Ga3AlP2As2 (R3m) was studied in r2SCAN meta-GGA, where its calculated minimum direct energy gap equals 1.574 eV.
Within r2SCAN meta-GGA, monoclinic Mo2 S3 Se1 (#10) (remark: doubtful) is found to have an effective mass of electrons of 0.70 mₑ.
Within DFT (PBEsol), PbSnSeTe (R3m) (remark: doubtful: this method may have relaxed the cell to another structure than the given one) is found to have a calculated maximum gap around the Fermi energy of 0.384 eV and a calculated occupied-unoccupied gap of 0.384 eV.
orthorhombic O5 Ti1 W1 (#31) was studied in optB88-vdW, where its electronic density of states near the Fermi level (within about 0.4 eV) equals 0.004 states/eV per atom.